crystal  space group  system  functional  remark  result
Zr2FeSi2  C2/m, No. 12  -1.5% uniaxial strain along [001]  LDA  -  DOS within ~0.2 eV of E_F 0.547 states/eV per atom
ordered Sn0.25Ge0.75S  Pmmm, No. 47  -  r²SCAN  -  DOS within ~0.2 eV of E_F 0.025 states/eV per atom
CrAu5  Cmmm, No. 65  -3.6% uniaxial strain along [010]  AM05  -  DOS within ~0.2 eV of E_F 0.427 states/eV per atom; electron spin polarization in an energy window around E_F 2.97 %; maximum local spin moment 3.561 μB
Ag2Te2Se  C2/m, No. 12  -  HSE06  -  DOS within ~0.2 eV of E_F 0.376 states/eV per atom
YCu2Si2  I4/mmm, No. 139  at 16 GPa  PBEsol+U  -  DOS within ~0.2 eV of E_F 0.220 states/eV per atom
ordered Hf0.5Zr0.5  P-6m2, No. 187  +2% biaxial strain in the (0001) plane  LDA  -  DOS within ~0.2 eV of E_F 0.980 states/eV per atom; average v_F 2.938 10⁵ m/s; strain energy 9.209 meV/atom; avg. in-plane stress (+ = tension) 3.509 GPa
TiNb2Mo4  R3m, No. 160  -  r²SCAN  -  DOS within ~0.2 eV of E_F 1.004 states/eV per atom
Hf2Zr2C3O  R-3m, No. 166  at 15 GPa  r²SCAN  -  DOS within ~0.2 eV of E_F 0.270 states/eV per atom
MnFeGe2  P4/mmm, No. 123  on the lattice of MnFeSi2  WC  -  DOS within ~0.2 eV of E_F 0.857 states/eV per atom; average v_F 3.001 10⁵ m/s; maximum local spin moment 0.001 μB
Sr2Pt4AgSb3  P-4m2, No. 115  -  LDA  doubtful  DOS within ~0.2 eV of E_F 0.394 states/eV per atom
ordered Mo0.125W0.875  P4/mmm, No. 123  -  LDA  -  DOS within ~0.2 eV of E_F 0.530 states/eV per atom
PbGe7  P-4m2, No. 115  -  r²SCAN  -  DOS within ~0.2 eV of E_F 0.043 states/eV per atom; Hill-averaged shear modulus G_H 40.58 GPa; E_VRH 99.72 GPa; elastic tensor component C11 121.8 GPa; elastic tensor component C12 23.24 GPa; elastic tensor component C13 39.76 GPa
TiRh4Al5  P4/mmm, No. 123  -2.25% biaxial strain in the (001) plane  SCAN  -  DOS within ~0.2 eV of E_F 0.274 states/eV per atom
VMo2Si2C5  P3m1, No. 156  -  r²SCAN  -  DOS within ~0.2 eV of E_F 0.518 states/eV per atom
Co3Pd4Ni  Pmm2, No. 25  +1% uniaxial strain along [010], other dimensions held  PBEsol  -  DOS within ~0.2 eV of E_F 1.193 states/eV per atom; electron spin polarization in an energy window around E_F -77.02 %; maximum local spin moment 2.001 μB; strain energy 1.452 meV/atom; uniaxial stress σ (positive in tension) 3.479 GPa
YBi  Pm-3m, No. 221  -  MS2  -  DOS within ~0.2 eV of E_F 1.064 states/eV per atom